Within r2SCAN+U+rVV10, beta-CrPO4 in Cmcm (remark: with a gain too small to trust) is found to have a twist rate of the spin spiral of 242 ° per nm, a modulation period of the spiral spin structure of 15 Å and a canting angle from collinear alignment of the spin spiral's closest spins that rotate relative to each other of 63 degrees.